Computed values

According to HSE06, Ru5Ir (P-62m, no. 189) has a calculated bandgap of 0.00 eV.
At the vdW-DF-cx level, BaSrTa2Ir2 (P4mm, no. 99) (remark: doubtful: it includes the strain energy of another functional's geometry) shows a mixing enthalpy with respect to P4/nmm SrTaIr and P4/nmm BaTaIr of 12.85 meV per atom.
According to PET-OMat-S (machine-learned potential), Ag5Cu (P4/mmm) has an E_f of 0.04 eV/atom.
According to HLE16, a (010)-oriented surface of KSnH (P21/m, no. 11) (film 11.4 angstroms in thickness) has a calculated bandgap of 0.42 eV.
According to GGA-PBEsol, Fe5Al6 (Immm, no. 71) has a lattice parameter a of 3.980 Å, a lattice constant b of 5.862 Å, a c-axis lattice parameter of 11.82 Å, a ρ_calc of 5.311 g cm⁻³, a mean nearest-neighbour distance of 2.427 Å and a mean interatomic distance between iron and its 8 nearest neighbouring atoms of 2.491 Å.
According to r²SCAN+SOC, a (101)-oriented surface of ScHfAg4 (P4/mmm, no. 123) (film 13.0 angstroms in thickness) has a density of states within about 0.2 eV of the Fermi energy of 0.748 states/eV per atom.
According to WC, BeZnTe2 (I-42d, no. 122) has a CBM effective mass of 0.34 m0.
At the LDA level, a (001)-oriented surface of Ba3Ag2Sn2 (C2/m, no. 12) (film 7.8 angstroms in thickness) shows a density of states within about 0.2 eV of the Fermi energy of 1.093 states/eV per atom.
According to r²SCAN, a (110)-oriented surface of CoNi5 (P4/mmm, no. 123) (film 3.5 angstroms in thickness) has a net magnetization of 0.94 Bohr magnetons per atom.
According to GGA-PBEsol, LiGeBiTe3 (P3m1, no. 156) has a calculated smallest valence-to-conduction band gap at the same k-point of 0.928 eV.
According to r²SCAN, the (11-20) surface of MgYNi2Si2 (P-3m1) (4.0 Å film) has a work function of 3.93 eV.
According to HSE06, Y2CN2O2 (P63/mmc, no. 194) has a lattice parameter a of 3.706 Å and a c-axis lattice parameter of 16.32 Å.
At the HSE06 level, the (10-10) surface of Ta2RuFe3 (P63/mmc) (4.1 Å film) shows a work function of 4.14 eV.
At the r²SCAN+D3(BJ) level, a (10-10)-oriented surface of Zn2Al7 (P-31m, no. 162) (film 16.9 angstroms in thickness) shows a work function of 4.09 eV.
At the r²SCAN level, Ru_{Nb} in bcc Nb (1 out of 32) shows a density of states within about 0.4 eV of the Fermi energy of 1.288 states/eV per atom.
According to PET-OMat-S (machine-learned potential), RuFeIrSi (F-43m, no. 216) has a polycrystalline longitudinal sound velocity of 5.508 km/s, a transverse elastic wave velocity in the polycrystal of 2.712 km/s and a Debye temperature from elastic constants of 384.9 K.
According to PBEsol+DMFT, Co2GaGe (Fm-3m, no. 225) has a largest long-lived d-shell local moment in the paramagnetic state of 0.341 μ_B, a largest unscreened (instantaneous) d-shell local moment of 1.370 μ_B and a quasiparticle mass renormalisation of 1.648.
According to HSE06, C substituting for N (site 1 of 5) in Ga8N5P3 (P3m1) (1 in 15) has a calculated HOMO-LUMO gap of 0.000 eV.
At the HSEsol level, Ag4Zn (C2/m, no. 12) shows a density of states within about 0.2 eV of the Fermi energy of 0.237 states/eV per atom.
At the rev-vdW-DF2 level, a (101)-oriented surface of TiTa4Nb5 (P4/mmm, no. 123) (film 9.6 angstroms in thickness) shows a work function of 3.92 eV.
At the HSE06+D3 level, a sheet of BiInSb2Se6 (Cm) (2 layers) shows a CBM effective mass of 0.15 m0.
At the vdW-DF-cx level, the (110) surface of Y2ZnIn (P4/mmm) (12.7 Å film) (remark: doubtful: it includes the strain energy of another functional's geometry) shows a surface energy σ of 1.26 J m⁻².
At the LDA level, a (100)-oriented surface of VRuNiGa (I-4m2, no. 119) (film 7.6 angstroms in thickness) shows a density of states within about 0.2 eV of the Fermi energy of 0.867 states/eV per atom.
At the GGA-PBEsol level, the (110) surface of Co4Pt5Ni (P4/mmm) (5.7 Å film) shows a work function of 5.30 eV.